hybrid DFT (HSE06) gives an interstitial C defect in the near-interface region of a SiO2/4H-SiC(1-100) stack (0.2 Å into the 4H-SiC from interface 1, bonded to 1 C + 1 O at charge +2, bonded to 1 C + 1 O + 1 Si at charge -4) (remark: one site in one model) a net spin magnetic moment in charge state 0 of 0.00 μ_B, a shortest bond length of the C atom, to C, charge state 0 of 1.334 Å and an IAO partial charge on C (charge state 0) of -0.79 e.